DFT results

crystal & case & functional & remark & d$_{min}$(W–W) [Å] & W-W bond length (max) [Å] & d$_{min}$(W_surf–C_ads) [Å] & longest W–C bond length to the adsorbate [Å] & length of the W–W bond to the adsorbate [Å] \\
\hline
bare W(110) & surface W atom (bonded to 10 W, and to 2 C and W of the adsorbate; level with the adsorbate-free surface's top heavy atom) beside the adsorbed product of the step W(CO)5* → W(CO)4* + CO* (earlier: W(CO)6 dissociates at its bond to CO), coverage 0.88 per nm² & r2SCAN+rVV10 & the product may have lower forms & 2.63 & 3.45 & 2.21 & 2.23 & 2.60 \\